| Crystal | Case | Functional | Remark | Result |
|---|---|---|---|---|
| amorphous HfO<sub>2</sub> surface with an OH density of 6.7 nm⁻² | reaction O-H* + InMe3 → O-InMe2* + CH4 (InMe3 = trimethylindium) at a full inhibitor layer of (dimethylamino)trimethylsilane (bound by SiMe3(NMe2) + H* → SiC3H9* + C2H7N; 2.5 per nm²), in-plane cell area 1.19 nm² | optB88-vdW//r2SCAN+rVV10 | not checked against measurements; one patch of a glass that a learned potential made | ΔE‡ relative to the separated reactants -0.16 eV; E<sub>a</sub> from the adsorbed state 0.49 eV; ΔE‡ shift of the TS level by the inhibitor (inhibited − uninhibited, best site on each) 0.58 eV; E(adsorbed products) − E(separated reactants) -1.10 eV; overall energy change of reaction from isolated reactants to isolated products -1.81 eV |
| clean ruthenium (0001) surface | reaction Ru(tmm)(CO)3 → C7H5O3Ru* + H* (by C-H scission; Ru(tmm)(CO)3 = tricarbonyl(trimethylenemethane)ruthenium) at a full inhibitor layer of butanoic acid (bound by nPrCOOH → C4H7O2* + ½ H2; 6.3 per nm²), less one molecule per cell,, in-plane cell area 1.57 nm² | r2SCAN+rVV10 | not checked against measurements; the inhibitors move aside, over an unknown barrier; the top may be a constrained point on the way into the layer | ΔE‡ relative to the separated reactants 1.50 eV; ΔE‡ shift of the TS level by the inhibitor (inhibited − uninhibited, best site on each) 5.13 eV |
| clean tungsten (110) surface | reaction MoCl5 → MoCl4* + Cl* at a full inhibitor layer of phenylphosphonic acid (bound by PhPO3H2 → PC6H6O3* + ½ H2; 2.0 per nm²), in-plane cell area 1.48 nm² | rev-vdW-DF2//r2SCAN+rVV10 | not checked against measurements; from a constrained structure, not a true saddle | ΔE‡ relative to the separated reactants 0.39 eV; ΔE‡ shift of the TS level by the inhibitor (inhibited − uninhibited, best site on each) 6.53 eV |